Simulation summary

Q: What does DFT (PBEsol) give for the (201) surface of La3CuSn2 (Pnma)?
A: The WF is 3.3 eV.

Q: What does r2SCAN+rVV10 give for a (10-17)-oriented Sc2S surface (R-3m)?
A: The WF is 3.2 eV.

Q: What does DFT (r2SCAN) give for a (301)-oriented Zn5V4 surface (I4/mmm)?
A: The WF is 4.6 eV.

Task: estimate the DFT (r2SCAN) result for a (10-2)-oriented InSr2Ge surface (P21/m).
Answer: WF 2.8 eV

Task: estimate the DFT (PBEsol) result for a (21-30)-oriented MoTe surface (P63/m).
Answer: WF 4.9 eV

Q: What does r2SCAN+rVV10 give for a (21-31)-oriented Cu2Pd3Sr surface (P6/mmm)?
A: The WF is 4.1 eV.

Q: What does r2SCAN+rVV10 give for a (10-1)-oriented Au2RbSb2 surface (C2/m)?
A: The WF is 3.8 eV.

Task: estimate the DFT (r2SCAN) result for a (10-11)-oriented Ti11B24As surface (R-3m).
Answer: WF 4.4 eV

Q: What does DFT (r2SCAN) give for a (10-1)-oriented Zr6ON5 surface (C2/m)?
A: The WF is 2.1 eV.

Task: estimate the DFT (PBEsol) result for the (111) surface of UMoC2 (Pnma).
Answer: WF 3.6 eV

Q: What does DFT (r2SCAN) give for the (10-10) surface of CaIn2P2 (P63/mmc)?
A: The WF is 3.4 eV.

Task: estimate the DFT (r2SCAN) result for a (11-3)-oriented CdAuAg3 surface (P21/m).
Answer: WF 4.4 eV

Task: estimate the DFT (r2SCAN) result for a (130)-oriented Al2NiY surface (Cmcm) (no spin).
Answer: WF 3.7 eV

Q: What does DFT (r2SCAN) give for a (211)-oriented Pd4CaSb2 surface (P42/mnm)?
A: The WF is 4.4 eV.

Q: What does DFT (r2SCAN) give for a (111)-oriented ReCrV2 surface (Fm-3m)?
A: The WF is 3.9 eV.

Task: estimate the r2SCAN+rVV10 result for a (101)-oriented In2Ca4O surface (I41/amd).
Answer: WF 2.8 eV

Task: estimate the r2SCAN+rVV10 result for a (001)-oriented Ta2S surface (P4/nmm).
Answer: WF 3.9 eV

Task: estimate the DFT (r2SCAN) result for a (101)-oriented CuCoZr4 surface (P4/mcc).
Answer: WF 3.5 eV

Q: What does DFT (r2SCAN) give for the (210) surface of ReGe2 (Pnma)?
A: The WF is 4.8 eV.

Q: What does DFT (r2SCAN) give for the (10-12) surface of Y2HfN3 (P-3m1)?
A: The WF is 1.6 eV.

Task: estimate the r2SCAN+rVV10 result for a (021) slab of europium(III) iodide (EuI3) (Cmcm).
Answer: WF 6.5 eV

Q: What does DFT (r2SCAN) give for a (10-14)-oriented GaNd2Te surface (R-3m)?
A: The WF is 3.5 eV.

Q: What does DFT (LDA) give for a (010)-oriented TiSi2-type titanium digermanide surface?
A: The WF is 4.8 eV.

Task: estimate the DFT (r2SCAN) result for the (130) surface of PdIn3 (Cmcm).
Answer: WF 4.2 eV

Q: What does DFT (r2SCAN) give for the (103) surface of Fe4CoSi (P4/mmm)?
A: The WF is 4.8 eV.

Q: What does DFT (r2SCAN) give for a (101)-oriented Au4Ag2Sr surface (I4/mmm)?
A: The WF is 3.0 eV.

Task: estimate the DFT (r2SCAN) result for a (0001)-oriented Ga2Ru3Hf surface (P-3m1).
Answer: WF 4.8 eV

Task: estimate the DFT (PBEsol) result for a (10-10) slab of nickeline (nickel arsenide) (no spin).
Answer: WF 4.8 eV

Q: What does r2SCAN+rVV10 give for a (110)-oriented Ta4SiTe4 surface (Pbam)?
A: The WF is 4.9 eV.

Task: estimate the DFT (r2SCAN) result for the (0001) surface of Ca3Cu2Al7 (R-3m).
Answer: WF 2.9 eV

Q: What does DFT (r2SCAN) give for the (321) surface of tetragonal Mo5Si3 (I4/mcm)?
A: The WF is 4.4 eV.

Task: estimate the DFT (r2SCAN) result for a (10-10)-oriented Ga3Gd surface (P63/mmc).
Answer: WF 3.2 eV